First-principles data

[hybrid DFT (HSE06)] rutile GeO2, As_Ge-N_O, charge +1, spin 1/2, about Cs symmetry, nucleus: Ge with 5 O at 1.85 to 1.94 Å and 1 N at 1.93 Å, 1.93 Å from the atom with the most spin: nuclear quadrupole coupling constant CQ of ⁷³Ge = 31.4 MHz, asymmetry parameter η = 0.13, spin density integrated over the atom's Voronoi cell = -0.007 electrons, PAW-sphere s spin population of the atom = -0.005 electrons, p-projected spin magnetization within the atom's PAW sphere = -0.009 electrons, d-orbital spin population in the atom's PAW sphere = 0.001 electrons